DFT results

At the DFT (PBEsol) level, diffusion of the pair of substitutional B and a vacancy on Si sites along the (114)[1-10] symmetric tilt grain boundary in C11b MoSi2 (remark: not checked against measurements) shows a ΔE_seg (reference: same defect in bulk MoSi2, negative = segregation favored) of -3.40 eV.